Rb3Na2Br5 [I4/mmm], +1.5% biaxial strain in the (001) plane by RPBE -> hole mass (harmonic mean over directions) 2.198 m_e, energy relative to the unstrained cell 1.521 meV/atom, mean in-plane stress, positive in tension 0.381 GPa
Al2GaYN4 [P-42m] by DFT-LDA -> electron effective mass 0.24 electron masses
yavapaiite-type BaGeP2O8 [C2/m] by GGA-PBE -> electron effective mass 0.65 electron masses
BiCaLa [I4/mmm] by SevenNet-0 (machine-learned potential) (remark: without LO-TO splitting) -> highest zone-center phonon 129 cm⁻¹